DFT results

[DFT-r2SCAN] Ba3Sr4Mg [P4/mmm]: μ_0M_s = 0.004 T, electron spin polarisation at ε_F = 17 %
[DFT-r2SCAN] Fe7SnN2 [P4/mmm]: μ_0M_s = 1.81 T, electron spin polarisation at ε_F = -71 %
[DFT-r2SCAN] Yb3Re2O10 [C2/m]: μ_0M_s = 0.13 T, electron spin polarisation at ε_F = -100 %
[DFT-r2SCAN] CuMgCr4Se8 [F-43m]: μ_0M_s = 0.44 T, electron spin polarisation at ε_F = 68 %
[DFT-r2SCAN] CoNi2 [C2/m]: μ_0M_s = 1.19 T, electron spin polarisation at ε_F = -76 %
[DFT-r2SCAN] Y6Ga2O [P2_1/c]: μ_0M_s = 0.21 T, electron spin polarisation at ε_F = 92 %
[DFT-r2SCAN] MnPd6As [P4/mmm]: μ_0M_s = 0.50 T, electron spin polarisation at ε_F = -18 %
[DFT-r2SCAN] MnFe5Al6 [Cmmm]: μ_0M_s = 0.036 T, electron spin polarisation at ε_F = -5 %
[DFT-r2SCAN] La5InAl2 [I4/mcm]: μ_0M_s = 0.018 T, electron spin polarisation at ε_F = -5 %
[DFT-r2SCAN] Sc4Sn2N [I4/mmm]: μ_0M_s = 0.050 T, electron spin polarisation at ε_F = 40 %
[DFT-r2SCAN] Rb2CuV2O4(PO4)2 [P2_1/c]: μ_0M_s = 0.043 T
[r²SCAN+U] CsTlPuCl6 [Cc]: μ_0M_s = 0.16 T